formula & case & functional & remark & result \\
\hline
α-Al₂O₃(11̄02) (hydroxylated, terminal OH: 4.1 nm⁻², bridging OH: 4.1 nm⁻²) & band of the bend of OH bonded to three Al (the higher in wavenumber of 2 such; 4 modes per cell) at the reacting site before the step O-H* + HfCl4 → O-HfCl3* + HCl, cell area 1.2 nm² & r²SCAN+rVV10 & not checked against measurements & infrared intensity (per cell, field normal to the surface) 3.4 km/mol \\
bilayer α-In₂Se₃-type In₂Te₃ with both fourfold sides at the interface, sliding from AcBbA BcCaB to AcBbA CaAbC stacking & stacking notation starts at the bottom, capitals mark anions & rev-vdW-DF2 & not checked against measurements; a layer's own planes slip at some shifts, so it may keep its form only by symmetry; sensitive to the choice of valence shells & energy of a shear domain wall (Frenkel-Kontorova model) 0.610 eV/nm; energy of a tensile domain wall (Frenkel-Kontorova model) 1.127 eV/nm; width of a tensile domain wall (Frenkel-Kontorova model) 5.73 nm \\